Calculated properties

| formula | case | functional | La 6s contribution to the orbital occupied by the extra electron at the optimized anion geometry [%] | La 5d contribution to the orbital occupied by the extra electron at the optimized anion geometry [%] | residual weight of the relaxed anion's extra-electron orbital after projecting out the occupied free-atom shells [%] | √⟨r²⟩ of the excess-electron orbital at the anion's equilibrium structure [Å] |
|---|---|---|---|---|---|---|
| gaseous La(OH)(OiPr)2 | name: hydroxodiisopropoxolanthanum | ωB97M-V//ωB97X-D3(BJ) | 47 | 16 | 36 | 3.3 |